First-principles data

r2SCAN+U+rVV10 gives TiAl2Br8 (Pnnm) a vib. free energy (50 K) of 27 meV per atom, a vib. free energy (100 K) of 20 meV per atom, a vib. free energy (200 K) of -6 meV per atom, a vib. free energy (298 K) of -43 meV per atom, a vib. free energy (600 K) of -200 meV per atom and a vib. free energy (1000 K) of -467 meV per atom.